| crystal | symmetry | system | functional | calculated energy gap [eV] | experimental value |
|---|---|---|---|---|---|
| IrSn2 | P42/mnm | - | HSE12 | 0.00 | IrSn2 (Fm-3m): band gap = 0 eV (a metal, no gap) |
| MgCdO2 | R3m | pressurized to 4 GPa | SOGGA | 0.67 | - |
| PbSn3SeS3 | Amm2 | - | PBEsol | 0.00 | - |
| Be2PN3 | Cmc21 | - | HISS | 7.11 | - |